With r2SCAN+rVV10, we obtain for P-62m TaN(10-11) on Immm Na2PtO2(011) (remark: this method failed a lab check: work of separation) a work of interfacial separation of 1.27 J/m^2.

With r2SCAN+rVV10, we obtain for HfB₂ (101̄1) deposited on WC (101̄0) a work of interfacial separation of 4.42 J/m^2, a d_min (film–substrate) of 1.61 angstrom and a work function difference (film minus the substrate) of -1.06 eV.

With r2SCAN+rVV10, we obtain for Ca₂Ge (001) deposited on KPrO₂ (101̄4), fit 2 a work of interfacial separation of 0.691 J/m^2, a d_min (film–substrate) of 2.31 angstrom and an interface dipole potential of 2.01 eV.

With r2SCAN+rVV10, we obtain for Fm-3m Pb(100) on Fd-3m Si(100) (remark: this method failed a lab check: work of separation) a work of interfacial separation of 1.26 J/m^2.

Calculations on InS (101) deposited on Cu₂O (111) with r2SCAN+rVV10 yield a work of interfacial separation of 1.28 J/m^2, a d_min (film–substrate) of 2.17 angstrom and an interface dipole potential of -0.225 eV.

With r2SCAN+rVV10, we obtain for β-MoTe₂ (001) deposited on RbDyS₂ (0001) (remark: this method failed a lab check: work of separation) a work of interfacial separation of 0.311 J/m^2.

Calculations on Fm-3m TiC(100) on Fm-3m Pt(100), fit 3 with r2SCAN+rVV10 yield a work of interfacial separation of 3.15 J/m^2, a d_min (film–substrate) of 2.09 angstrom and a work function difference (film minus the substrate) of -1.24 eV.

Calculations on Fm-3m ZrB12(111) on C2/m NbAs2(10-1) with r2SCAN+rVV10 yield a work of interfacial separation of 2.18 J/m^2, a d_min (film–substrate) of 2.07 angstrom and a work function difference (film minus the substrate) of 0.305 eV.

Calculations on ZnSe (110) deposited on CuScO₂ (112̄0), fit 3 with r2SCAN+rVV10 yield a work of interfacial separation of 0.790 J/m^2, a d_min (film–substrate) of 2.06 angstrom and an interface dipole potential of 1.51 eV.

Calculations on P213 CoSi(110) on R-3m KTbS2(10-14) with r2SCAN+rVV10 (remark: this method failed a lab check: work of separation) yield a work of interfacial separation of 0.802 J/m^2.

Calculations on CaF₂ (111) deposited on Na₂O (111) with r2SCAN+rVV10 yield a work of interfacial separation of 0.739 J/m^2, a d_min (film–substrate) of 2.53 angstrom and an interface dipole potential of 1.68 eV.

With r2SCAN+rVV10, we obtain for Nb₂O₅ (100) deposited on AlSb (110) a work of interfacial separation of 0.867 J/m^2, a d_min (film–substrate) of 1.79 angstrom and an interface dipole potential of 0.210 eV.

Calculations on SrSn₂As₂ (0001) deposited on AlB2-type YSi₂ (101̄1) with r2SCAN+rVV10 yield a work of interfacial separation of 0.682 J/m^2, a d_min (film–substrate) of 2.88 angstrom and a work function difference (film minus the substrate) of -0.265 eV.

Calculations on Pbam PbZrO3(100) on Pnma LaScO3(001) with r2SCAN+rVV10 yield a work of interfacial separation of 0.974 J/m^2, a d_min (film–substrate) of 2.13 angstrom and an interface dipole potential of 0.923 eV.

With r2SCAN+rVV10, we obtain for F-43m CdTe(110) on P43212 Cu2S(101), fit 2 a work of interfacial separation of 0.413 J/m^2, a d_min (film–substrate) of 2.51 angstrom and an interface dipole potential of -0.710 eV.

With r2SCAN+rVV10, we obtain for NdS₂ (100) deposited on GaAs (100) a work of interfacial separation of 0.989 J/m^2, a d_min (film–substrate) of 2.57 angstrom and an interface dipole potential of 0.0261 eV.